Simulation summary

Calculations on a freestanding (001)-oriented monoclinic ZrO2 (P21/c) thin film with a thickness of 6 cation layers (with 1 × (3 O → 2 N) substitution on each surface per 27 Å² cell) with one-shot HSE06 on r2SCAN+rVV10 orbitals and geometries (remark: not checked against measurements; the k-mesh can miss a band edge) yield an IP (average of both sides) of 7.31 eV, a mean of the top- and bottom-surface EAs of 3.00 eV and a calculated band-gap energy (counting any surface states) of 4.31 eV.
With a mean-field microkinetic model on RPBE//rev-vdW-DF2 (worse than guessing on published processes), we obtain for thermal ALD of NiSi on Ni/Si-terminated NiSi(111) from Ni(CH2CHCH2)Cp, then SiH3N(CH3)2 (doses: 10 Pa for 2 s then 100 Pa for 10 s, with 5 s purges) (remark: this model missed its lab check; the model has no sink for the precursor's carbon, so any that stays limits growth; no growth of NiSi, with solid SiC favoured; that may be false, as this functional puts deposition too far uphill; not yet steady) a net Ni atom uptake per ALD cycle at 100 °C of 0.00 atoms/nm² and a net Si atom uptake per ALD cycle at 100 °C of 0.019 atoms/nm².
With r2SCAN + Boltzmann transport with a constant mean free path, we obtain for Zr2NiAs2 (P63/mmc) (r2SCAN-relaxed structure) (remark: not checked against measurements) an orbital magnetoresistance with the field perpendicular to the current (three-axis average, field × mean free path = 100 T nm) of 3.1 %, an orbital magnetoresistance with the field perpendicular to the current (three-axis average, field × mean free path = 1000 T nm) of 110 %, a relative resistivity change from orbital motion in a longitudinal magnetic field, averaged over three axes at Bℓ = 100 T nm of 1.4 % and a relative resistivity change from orbital motion in a longitudinal magnetic field, averaged over three axes at Bℓ = 1000 T nm of 20 %.
Calculations on Ge dangling bond back-bonded to two Ge and one O near the GeO2/Ge(001) interface (0.9 Å into the Ge from interface 1, total charge 0, reaction: Ge-H + H2O → Ge-OH + H2) with HSE06 (remark: one path at one site in one model; an end point may not be fully relaxed; the path dips below its start; not checked against measurements) yield an IS energy vs. isolated neutral passivated site + H2O(g) of 0.49 eV.
Calculations on the abstraction reaction InF3 + CH3 → InF2 + CH3F in the gas phase with ωB97M-V//ωB97X-D3(BJ) yield an Eckart tunneling coefficient of the highest-lying transition state at 100 °C of 1.5, an Eckart tunneling coefficient of the highest-lying transition state at 200 °C of 1.3, an Eckart tunneling coefficient of the highest-lying transition state at 300 °C of 1.2 and an Eckart tunneling coefficient of the highest-lying transition state at 400 °C of 1.1.
With ωB97M(2)//PBE0-D3(BJ), we obtain for the gas-phase reaction Hf(NEt2)4 → Hf(NEt2)3 + NEt2 (remark: not checked against measurements) a reaction enthalpy for bond cleavage at 298 K of 397.2 kJ/mol.
With ωB97M-V//ωB97X-D3(BJ), we obtain for the gas-phase dissociative electron attachment e⁻ + Ni(OH)(Me-amd) → Ni(OH)⁻ + Me-amd (Me-amd: N,N'-dimethylacetamidinato) (remark: not checked against measurements; a ground state's spin is unsure) a 0 K thermochemical limit for the reaction of 2.65 eV.
Calculations on pyridine adsorbed on amorphous Al2O3 with 7.2 OH per nm² (undissociated, 0.90 molecules/nm²) with HSE06-D3//r2SCAN+rVV10 (remark: not checked against measurements; one small patch, and a learned potential made the glass; the surface is metastable, as it has a lower form) yield an E_ads (negative for stable adsorption) of -1.44 eV.
With LAK on r2SCAN geometries, we obtain for an O atom (bonded to 4 In; 3.52 Å from the defect) at interstitial H (charge +1; as a hydroxyl; nearest metals Zn at 2.6 Å, In at 2.7 Å, In at 2.8 Å, Ga at 3.2 Å and Ga at 3.2 Å) in low-density non-crystalline InGaZnO4 (mass density 5.53 g/cm³) (remark: such values missed their lab check; a learned potential made the glass; includes a lasting rearrangement of the glass; the sign means little, as η is near 1) a NQCC C_Q for ¹⁷O of 0.48 MHz.
Calculations on YReB4 (Pbam) (geometry optimized at the r²SCAN level, axis convention c < a < b) with PBEsol + Boltzmann transport with a constant mean free path (remark: not checked against measurements) yield an orbital magnetoresistance with the field perpendicular to the current (three-axis average, field × mean free path = 100 T nm) of 2.8 %, an orbital magnetoresistance with the field perpendicular to the current (three-axis average, field × mean free path = 1000 T nm) of 63 %, a relative resistivity change from orbital motion in a longitudinal magnetic field, averaged over three axes at Bℓ = 100 T nm of 1.1 % and a relative resistivity change from orbital motion in a longitudinal magnetic field, averaged over three axes at Bℓ = 1000 T nm of 19 %.
Calculations on a Zn atom (neighbours O at 1.95, 1.95, 1.98 and 1.99 Å; nearest metal Zn at 2.75 Å; 3.22 Å from the defect) at an O vacancy (charge +2; the missing O was bonded to 1 In, 2 Ga and 1 Zn; nearest metals In at 2.2 Å, Ga at 2.2 Å, Ga at 2.4 Å, Zn at 3.1 Å and Ga at 3.2 Å) in a-In–Ga–Zn–O with cation ratio In:Ga:Zn = 4:2:3 with r2SCAN (remark: not checked against measurements; a learned potential made the glass; the structure isn't a minimum in HSE06; without the cell's charged background, about 0.2 eV higher per unit of positive charge; with the core hole its sign may differ) yield an initial-state Zn 1s core-level binding energy shift relative to the Zn average in the defect-free film of -0.33 eV and an initial-state Zn 1s core-level binding energy shift relative to the same atom in the defect-free structure of -0.64 eV.
Calculations on the gas-phase reaction e + ScBr → Br⁺ + Sc + 2e with B2GP-PLYP-D3(BJ)//ωB97X-D3(BJ) (remark: not checked against measurements; includes a large, rough spin-orbit shift; a ground state's spin is unsure) yield a 0 K thermochemical limit for the reaction of 15.49 eV.
Calculations on oxygen interstitial (O_i) in amorphous In-Ga oxide with In:Ga = 1:5 (at a site where it rests at charge 0 as a peroxide ion, with O bonded to Ga at 1.96 Å, Ga at 1.98 Å, and O bonded to In at 2.06 Å, In at 2.26 Å) with DD-PBE0 (remark: a learned potential made the glass; not checked against measurements, and a related check on crystals missed; one site in one model) yield a charge-state transition level (0/2-) under the CBM of 1.92 eV and a charge-state transition level (0/2-) referenced to the VBM of 2.30 eV.
With PBEsol ΔSCF on r2SCAN+rVV10 geometries, we obtain for a Cl atom (in Cl3Hf; bonded to Hf, and to 2 Mo of the surface) of the adsorbed product of the step HfCl4 → HfCl3* + Cl* on Mo(110) slab with a p(2×1) array of O adatoms in threefold-coordinated hollows (½ monolayer) (areal coverage of 0.89 per square nanometer) (remark: its lab check passed, but had no case like this; the product may have lower forms) a binding energy of the Cl 2p3/2 photoemission line (zero at the Fermi level, calibrated using one measured line) of 198.85 eV.
With scalar-relativistic r2SCAN, we obtain for a neutral Rb atom interacting with a neutral Hg atom in vacuum (lowest electronic state found, interaction energy divided by the bare nuclear Coulomb repulsion) (remark: not checked against measurements) a Coulomb screening factor for atoms 0.8 Å apart of 0.0126, a Coulomb screening factor for atoms 0.9 Å apart of 0.00873, a Coulomb screening factor for atoms 1 Å apart of 0.00610, a Coulomb screening factor for atoms 1.1 Å apart of 0.00433, a Coulomb screening factor for atoms 1.2 Å apart of 0.00311 and a Coulomb screening factor for atoms 1.3 Å apart of 0.00227.
Calculations on the gas-phase dissociative ionization e⁻ + Co(allyl)(CO)2 → Co(allyl)(CO) + CO⁺ + 2 e⁻ with r2SCAN-D4//ωB97X-D3(BJ) (remark: not checked against measurements; the double hybrid and the other functionals disagree) yield a 0 K thermochemical limit for the reaction of 15.98 eV.